DFT results

Crystal	System	Functional	Remark	O 1s binding energy (referenced to the vacuum level of the adsorbate-free surface, calibrated to one measured line) [eV]	Oxygen 1s core-electron binding energy shift (ΔCEBE) from the same level in the substrate [eV]
(101) face of alpha-cristobalite SiO2 carrying 4.9 hydroxyls per square nanometre as single silanols	O atom (in C9H17HfN2O3; bonded to 2 O) of the adsorbed product of the step O-Hf(C5H5)(NMe2)2* + O3 → O-Hf(C5H5)(NMe2)(NMeCH2-OOOH)* (earlier: HfCp(NMe2)3 binds at O-H and loses NMe2 as HNMe2), adsorption density 0.61 nm⁻²	PBEsol ΔSCF on r²SCAN+rVV10 geometries	its lab check passed, but had no case like this; the product may have lower forms; less sure, as electrons probably drifted into a level that the hole pulls down	540.76	2.81
hydroxylated monoclinic HfO2(-111), with 2.3 terminal OH and 2.3 bridging OH per nm²	surface O atom (bonded to 2 Hf, and to Hf of the adsorbate; 0.7 Å below the adsorbate-free surface's top heavy atom; one of 2 alike) beside the adsorbed product of the step O-H* + O-HfI3* → (O)2HfI2* + HI (earlier: HfI4 binds at O-H and loses I as HI), coverage 0.76 per nm²	PBEsol ΔSCF on r²SCAN+rVV10 geometries	its lab check passed, but had no case like this; the product may have lower forms	535.34	-0.01